Computed values

## Co2Si (001) (Pnma) on top of AlN (11-20) (P6_3mc)
r2SCAN+rVV10 results
minimum interfacial distance: 1.82 Å
interfacial dipole energy: 0.690 eV